Simulation summary

compound & method & remark & result \\
\hline
single Mo adatom on the Cu_0.75Pd_0.25 top layer of Cu(111) & transition-state theory on r2SCAN+rVV10 & not checked against measurements; the added element's arrangement is assumed; only a scale, as the barrier is under 3 kT & rate per path of hopping in the easiest direction (250 °C) 7.1e+10 s⁻¹; rate per path of hopping in the easiest direction (400 °C) 1.3e+11 s⁻¹ \\
single Mo adatom on a pseudomorphic Ag overlayer two atomic layers thick on Mo(110) & transition-state theory on PBEsol with r2SCAN+rVV10's prefactor & not checked against measurements; the added element's arrangement is assumed & rate per path of hopping in the easiest direction (25 °C) 6.8e+06 s⁻¹; rate per path of hopping in the easiest direction (100 °C) 8.7e+07 s⁻¹; rate per path of hopping in the easiest direction (250 °C) 1.6e+09 s⁻¹; rate per path of hopping in the easiest direction (400 °C) 8e+09 s⁻¹ \\
single Ru adatom on a pseudomorphic Au monolayer on Ru(0001) & transition-state theory on r2SCAN+rVV10 & not checked against measurements; the added element's arrangement is assumed; only a scale, as the barrier is under 3 kT & rate per path of hopping in the easiest direction (25 °C) 4.5e+11 s⁻¹; rate per path of hopping in the easiest direction (100 °C) 6.3e+11 s⁻¹; rate per path of hopping in the easiest direction (250 °C) 9.2e+11 s⁻¹; rate per path of hopping in the easiest direction (400 °C) 1.1e+12 s⁻¹ \\
single Cu adatom on the Ta_0.75Ir_0.25 top layer of Ta(110) & transition-state theory on r2SCAN+rVV10 & not checked against measurements; the added element's arrangement is assumed & rate per path of hopping in the easiest direction (25 °C) 2600 s⁻¹; rate per path of hopping in the easiest direction (100 °C) 160000 s⁻¹; rate per path of hopping in the easiest direction (250 °C) 1.7e+07 s⁻¹; rate per path of hopping in the easiest direction (400 °C) 2.3e+08 s⁻¹ \\